| Compound | Case | Theory | Remark | Magnitude of the difference between its faces' vacuum levels [eV] |
|---|---|---|---|---|
| isolated slab with 5 metal-atom layers built from bulk P42/nmc Hf<sub>0.5</sub>Zr<sub>0.5</sub>O<sub>2</sub> in the (101) orientation | indexed on a 3.6 × 3.6 × 5.2 Å cell, Hf and Zr in alternate planes, with 2 H2O taken up on each face per 45 Å² cell | r²SCAN on r²SCAN+rVV10 geometries | not checked against measurements; it may have no barrier to the lower form; sensitive to the arrangement of H; only metastable | 0.16 |
| β-Ga<sub>2</sub>O<sub>3</sub> film (C2/m phase, (100) orientation, free-standing, 6 cation layers) | indexed on a 12.2 × 3.0 × 5.8 Å cell, 2×1 cell, with 5 H2O taken up on each face per 35 Å² cell | PBEsol on r²SCAN+rVV10 geometries | not checked against measurements; some molecules are loosely bound and turn easily; sensitive to the arrangement of H | 0.05 |